Pb3CdSe4 (P4/mmm), uniaxial strain ∥ [110]: -4.5%, transverse dimensions constant by r2SCAN => near-Fermi-level density of states (DOS, window half-width ≈ 0.2 eV) 0.020 states/eV per atom, E(ε) − E(0) 26.45 meV per atom, uniaxial stress (tension positive) -7.262 GPa
La2ScO2 (I4/mmm) by r2SCAN => near-Fermi-level density of states (DOS, window half-width ≈ 0.2 eV) 1.417 states/eV per atom
W2Mn3Co (R-3m), in the Nb2Mn3Co lattice by PBEsol => near-Fermi-level density of states (DOS, window half-width ≈ 0.2 eV) 1.118 states/eV per atom
CoNb6 (I4/mmm), +1.5% uniaxial strain along [001], other dimensions held by r2SCAN => near-Fermi-level density of states (DOS, window half-width ≈ 0.2 eV) 1.071 states/eV per atom, E(ε) − E(0) 2.740 meV per atom, uniaxial stress (tension positive) 3.877 GPa
WCo4Al (F-43m) by PBEsol => near-Fermi-level density of states (DOS, window half-width ≈ 0.2 eV) 1.315 states/eV per atom, electron spin polarization in an energy window around EF -12.98 %, Voigt–Reuss–Hill shear modulus 109.9 GPa, modulus of elasticity (Hill average) 288.8 GPa, elastic modulus C11 376.1 GPa, elastic modulus C12 198.8 GPa
Ta3RhFe2Al3 (P-62m) by optB86b-vdW (remark: doubtful: the average over energy may be far from the value at the Fermi level itself, and can even change the other way) => near-Fermi-level density of states (DOS, window half-width ≈ 0.2 eV) 0.640 states/eV per atom
Hf3Ru4Zn (R-3m), +2% biaxial strain in the (0001) plane by r²SCAN+D3(BJ)-ATM => near-Fermi-level density of states (DOS, window half-width ≈ 0.2 eV) 0.435 states/eV per atom, E(ε) − E(0) 13.55 meV per atom, average in-plane normal stress (+ tensile, − compressive) 6.777 GPa
NpAu2Sn2 (I4/mmm) by r2SCAN (remark: not the ground state) => near-Fermi-level density of states (DOS, window half-width ≈ 0.2 eV) 0.316 states/eV per atom, electron spin polarization in an energy window around EF 8.55 %, maximum atom-resolved spin moment 4.048 Bohr magnetons